First-principles data

Q: What does r²SCAN give for Cu5Au6Si [Immm]?
A: The DOS(EF) (with SOC) is 0.30 per eV per atom.

Q: What does r²SCAN give for Ti2TeS2 [P21/m]?
A: The DOS(EF) (with SOC) is 0.08 per eV per atom.

Q: What does r²SCAN give for PdAg6Au5 [Immm]?
A: The DOS(EF) (with SOC) is 0.23 per eV per atom.

Q: What does r²SCAN give for BaScSn [P4/nmm]?
A: The DOS(EF) (with SOC) is 0.21 per eV per atom.

Q: What does r²SCAN give for Pd2Au3In3 [P-62m]?
A: The DOS(EF) (with SOC) is 0.21 per eV per atom.

Q: What does r²SCAN give for FeCo2Ir9 [P4/mmm]?
A: The DOS(EF) (with SOC) is 0.84 per eV per atom and the cohesive energy with SOC is 5.96 eV per atom.

Task: estimate the r²SCAN result for La3Mg3IrAu2 [P-62m].
Answer: DOS(EF) (with SOC) 0.82 per eV per atom

Q: What does r²SCAN give for ZrAu5 [C2/m]?
A: The DOS(EF) (with SOC) is 0.44 per eV per atom.

Task: estimate the r²SCAN result for AgGa5Bi [P4/mmm].
Answer: DOS(EF) (with SOC) 0.33 per eV per atom

Q: What does r²SCAN give for La2NiHfS5 [Cmc2_1]?
A: The DOS(EF) (with SOC) is 0.06 per eV per atom and the cohesive energy with SOC is 5.64 eV per atom.

Task: estimate the r²SCAN result for Yb2C3 [I-43d].
Answer: DOS(EF) (with SOC) 0.76 per eV per atom

Q: What does r²SCAN give for InZrTe [I4/mmm]?
A: The DOS(EF) (with SOC) is 0.43 per eV per atom.

Task: estimate the r²SCAN result for Y4C2TeS [P-6m2].
Answer: DOS(EF) (with SOC) 0.12 per eV per atom

Q: What does r²SCAN give for Sc6Au5 [Immm]?
A: The DOS(EF) (with SOC) is 0.70 per eV per atom.

Task: estimate the r2SCAN+U result for V5P6O24Te [P1].
Answer: DOS(EF) (with SOC) 0.24 per eV per atom

Task: estimate the r²SCAN result for Hf5Rh2In4 [Pbam].
Answer: DOS(EF) (with SOC) 0.24 per eV per atom

Task: estimate the r²SCAN result for TaPd2Au2 [C2/m].
Answer: DOS(EF) (with SOC) 0.31 per eV per atom

Task: estimate the r²SCAN result for Ca2Pd3AuSn4 [P-4m2].
Answer: DOS(EF) (with SOC) 0.40 per eV per atom

Task: estimate the r²SCAN result for Hf2Ir3Zn2 [C2/m].
Answer: DOS(EF) (with SOC) 0.41 per eV per atom and cohesive energy with SOC 5.60 eV per atom

Q: What does r²SCAN give for Sr5In2Al3Sn [P-6m2]?
A: The DOS(EF) (with SOC) is 0.39 per eV per atom.

Task: estimate the r²SCAN result for Ca2CuAu3Zn4 [P-4m2].
Answer: DOS(EF) (with SOC) 0.38 per eV per atom

Task: estimate the r²SCAN result for ScPt2In [Cmcm].
Answer: DOS(EF) (with SOC) 0.48 per eV per atom

Q: What does r²SCAN give for HfZrCTe [P-3m1]?
A: The DOS(EF) (with SOC) is 0.20 per eV per atom.

Q: What does r²SCAN give for PtGa2Al6 [Immm]?
A: The DOS(EF) (with SOC) is 0.23 per eV per atom.

Task: estimate the r²SCAN result for Ni3Sb2 [Ibam].
Answer: DOS(EF) (with SOC) 0.42 per eV per atom

Q: What does r2SCAN+rVV10 give for Y5Al2Sb2 [Cmce]?
A: The DOS(EF) (with SOC) is 0.39 per eV per atom.

Task: estimate the r²SCAN result for Sc3AuO [I4/mcm].
Answer: DOS(EF) (with SOC) 0.25 per eV per atom

Task: estimate the r2SCAN+U result for SrCo2SbF8 [P-1].
Answer: DOS(EF) (with SOC) 0.55 per eV per atom

Q: What does r²SCAN give for MgTi2Co2Ir2Al [P-4m2]?
A: The DOS(EF) (with SOC) is 0.30 per eV per atom and the cohesive energy with SOC is 5.29 eV per atom.

Task: estimate the r²SCAN result for BaAuSn2 [Cmcm].
Answer: DOS(EF) (with SOC) 0.36 per eV per atom

Task: estimate the r²SCAN result for LiScPtIn [F-43m].
Answer: DOS(EF) (with SOC) 0.64 per eV per atom

Q: What does r²SCAN give for HfRh [Pm-3m]?
A: The DOS(EF) (with SOC) is 0.88 per eV per atom and the cohesive energy with SOC is 6.52 eV per atom.